Calculated properties

Within PBE, Cd$_{2}$HfGeO$_{6}$ [R3, No. 146] is found to have a formation energy of -1.95 eV/atom. MgCoO2 [Pmn21] was studied in PBEsol (remark: not the ground state), where its formation energy equals -1.57 eV/atom. WMo$_{6}$C$_{7}$ [Cm, No. 8] was studied in PET-OMat-S (machine-learned potential), where its formation energy equals -0.21 eV/atom. ScTaO$_{4}$ [Pc, No. 7] was studied in PBEsol, where its formation energy equals -3.28 eV/atom. Within PW91, SnSiGeC [R3m, No. 160] is found to have a formation energy of 0.37 eV/atom. Within PET-OMat-S (machine-learned potential), GeScSbTe4 [I-4m2] is found to have a formation energy of -0.40 eV/atom. Within PBE, the niobium zirconium tantalum sulfide NbZrTaS6 [P3m1, No. 156] is found to have a formation energy of -0.84 eV/atom. GaPt$_{7}$ [Fm$\bar{3}$m, No. 225] was studied in PBE (remark: doubtful: it includes the strain energy of another functional's geometry), where its formation energy equals -0.19 eV/atom. InGa5As6 [Cm] was studied in PBEsol, where its formation energy equals -0.27 eV/atom. Within SevenNet-l3i5 (machine-learned potential), Pb$_{2}$HfTiO$_{6}$ [R3m, No. 160] is found to have a formation energy of -2.43 eV/atom. In4GaAs5 [Imm2] was studied in PBE+D3 (remark: doubtful: it includes the strain energy of another functional's geometry), where its formation energy equals -0.26 eV/atom. Mo6PtAl [Pm-3] was studied in SevenNet-0 (machine-learned potential), where its formation energy equals -0.26 eV/atom. TiZrS$_{2}$Se$_{2}$ [P$\bar{3}$m1, No. 164] was studied in PBE+D3(BJ), where its formation energy equals -1.33 eV/atom. Al$_{2}$Se$_{2}$Te [R3m, No. 160] was studied in SevenNet-l3i5 (machine-learned potential) (remark: doubtful: it includes the strain energy of another functional's geometry), where its formation energy equals -0.65 eV/atom. Mn$_{2}$Sb$_{2}$O$_{5}$ [P$\bar{3}$m1, No. 164] was studied in LDA (remark: doubtful: it includes the strain energy of another functional's geometry), where its formation energy equals -1.07 eV/atom. Within MACE-MPA-0 (machine-learned potential), ordered Sn$_{0.4}$Si$_{0.6}$C [Cm, No. 8] is found to have a formation energy of 0.18 eV/atom.